Simulation summary

RPBE predicts that Ge (Fd-3m) (under a constant hydrostatic pressure of 8 GPa, in tension along [100], other stresses relaxed, stress and strain counted from the hydrostatic state) (remark: past the first instability in r2SCAN) has a tensile stress (true) at 22.5% extension of 17.2 GPa, a tensile stress (true) at 23.8% extension of 16.9 GPa and a tensile stress (true) at 25% extension of 16.4 GPa.
r2SCAN predicts that a free-standing 1.29 nm thick (100) film of cubic nickel monoaluminide (Pm3̄m) (thickness 9 atomic layers, two Al-terminated surfaces, plus an ordered top-side O adlayer, areal density 6.1 at./nm²) (remark: this method missed its lab check on elements' work functions) has a work function Φ averaged over both faces of 4.69 eV.
r2SCAN predicts that the hcp Ru(0001) / 3 atomic planes of Ta-terminated rock-salt TaN(111) / hcp Ru(0001) junction (listed from the bottom up, matched at 4:3:4 surface cells, strained by up to 0.3%, each crystal's close-packed rows turned from the last one's by 30° then 30°) (remark: an idealized interface) has a Bader charge per area on the lower Ru (positive = electron loss) of -5.9 e/nm², a Q_Bader/A of the TaN of 11.8 e/nm² and a net Bader charge of the upper Ru normalised to interface area of -5.9 e/nm².
scalar-relativistic Hartree-Fock predicts that an isolated pair of neutral C and Nb atoms (lowest electronic state found, relative to the separate atoms) (remark: not checked against measurements) has an energy relative to the separated atoms at R = 0.4 Å of 996.7 eV, an energy relative to the separated atoms at R = 0.45 Å of 721.7 eV, an energy relative to the separated atoms at R = 0.5 Å of 536.2 eV, an energy relative to the separated atoms at R = 0.6 Å of 311.6 eV, an energy relative to the separated atoms at R = 0.7 Å of 184.2 eV and an energy relative to the separated atoms at R = 0.8 Å of 108.2 eV.
rev-vdW-DF2//r2SCAN+rVV10 predicts that a full inhibitor layer of pyridine (bound by pyridine → pyridine*) on amorphous HfO₂ film surface with an areal OH density of 6.7/nm² (1.19 nm² surface unit cell, packing density 1.7 molecules/nm²) (remark: r2SCAN+rVV10 missed its lab check on layers' densities and losses; one more molecule would fit; one patch of a glass that a learned potential made; this layer may not form) has a mean reaction energy per molecule of -0.97 eV and a ΔE_rxn for re-adsorbing the most weakly bound molecule of -0.76 eV.
RPBE predicts that a Si dangling bond (backed by three Si, a model of the Pb1 centre) near the interface of SiO2 on Si(001) (model 3) (1.0 Å into the Si from interface 1, total charge 0, reaction: Si-H → bare Si + H in a nearby bond) (remark: one path at one site in one model; the same calculation in HSE06 missed its lab check) has an ETS − EIS of 2.36 eV, a reverse barrier of 0.49 eV and a ΔE_rxn of 1.86 eV.
PBEsol predicts that cleavage through a sheet of Zn on Co sites in the (0001) plane of hexagonal cobalt (P6₃/mmc) (Γ_Zn = 4.78 nm⁻² (1 per 4 primitive 2D cells), cell charge q = 0, cleaved between atomic planes spaced by 1.98 Å) (remark: this method missed its lab check) has a change in relaxed cleavage energy per zinc atom (energy of segregation from the crystal to the cleaved surface, negative means embrittlement) of -0.81 eV and a relaxed (W_sep − W_sep,pure)/W_sep,pure of -12.2 %.
r2SCAN+rVV10 gives the band of the Si-O stretch of OH bonded to Si (mixed with the motion of the slab's own bonds; the lower in wavenumber of 2 such; one mode per cell) at the reacting site before the step O-H* + SiHCl3 → O-SiHCl2* + HCl on amorphous SiO₂ surface model (OH coverage = 4.1 nm⁻²) (cell area 1.5 nm²) (remark: such values missed their lab check in r2SCAN+rVV10; one small patch, and a learned potential made the glass; less sure, as it couples to atoms that were held) a harmonic normal-mode frequency of 924 cm⁻¹ and a harmonic wavenumber after deuteration (H → D) of 907 cm⁻¹.
r2SCAN-D4//ωB97X-D3(BJ) gives the ligand redistribution RuCl₂(CO)₃(g) + BH₃(g) → RuHCl(CO)₃(g) + BH₂Cl(g) (remark: not checked against measurements) a H(TS) − ΣH(isolated starting reactants) at 298 K for step 2 of 2 on the singlet path of -94.6 kJ mol⁻¹.
scalar-relativistic r2SCAN gives the isolated neutral N–Ga diatomic system (most stable electronic state found within the spin-unrestricted approach) a total spin squared ⟨S²⟩ at an interatomic distance of 1.5 Å of 2.01 and a total spin squared ⟨S²⟩ at an interatomic distance of 1.6 Å of 2.02.
harmonic transition-state theory on RPBE//rev-vdW-DF2 gives the reaction Zr(MeCp)* → Zr(cyclo[C(CH2)CHCHCHCH])* + H* on Si-terminated ZrSi2(021) (axes c < a < b) (remark: the barrier may be too low, as DFT didn't follow the whole path) a log10 k_fwd (s⁻¹) at 200 °C of -0.7, a log10 k_fwd (s⁻¹) at 300 °C of 1.6, a log10 k_fwd (s⁻¹) at 400 °C of 3.2 and a 300 °C reverse rate constant per site at unit coverages, log10(k/s⁻¹) of 2.1.
r2SCAN predicts that the I2-type stacking fault in the (0001) plane of random substitutional hcp Ru₀.₉₁₇Mo₀.₀₈₃ (local composition same as the bulk alloy (unsegregated)) (remark: this method missed its lab check) has a stacking fault energy of 629 mJ/m².
rev-vdW-DF2//r2SCAN+rVV10 gives the reaction O-H* + MoO2Br2 → O-MoO2Br* + HBr on hydroxylated monoclinic ZrO₂(1̄11) with 4.5 bridging OH nm⁻² (1.33 nm² supercell) (remark: not checked against measurements) an adsorbed-product state energy with respect to the isolated reactants of -1.90 eV, a reaction energy to the fully separated products, referenced to the separated reactants of -1.55 eV and a byproduct desorption energy, E_des of 0.35 eV.
PBEsol predicts that the fcc Cu Σ5(001) twist GB with Al solute (boundary loaded with 1.56 solute atoms per nm²) (remark: the same calculation in r2SCAN missed its lab check) has a segregation energy at the most stable site, relative to the most stable site in bulk Cu (negative = bound) of -0.13 eV.
PBE0-D3(BJ)/SMD//B3LYP-D4 with 12 explicit outer waters gives the reaction of [Co(H₂O)₆]²⁺ with C₃H₄N₂ in water to give [Co(C₃H₄N₂)(H₂O)₅]²⁺ and H₂O (ligand, in any protonation state: pyrazole) (remark: the same calculation in ωB97M-V/SMD missed its lab check; the method's mean absolute error on like measurements is 2.2 log units) a log₁₀ K_bind (25 °C) of 3.8.
ωB97M-V with measured sublimation enthalpies and rev-vdW-DF2's formation energy of the solid predicts that the net reaction MoI₄(g) + 3SiH₃N(CH₃)₂(g) = MoSi₂(s) + SiI₄(g) + 3CH₃NCH₂(g) + 6H₂(g) (remark: this method missed its lab check) has a heat of reaction at 298 K (ΔH) of -0.29 eV.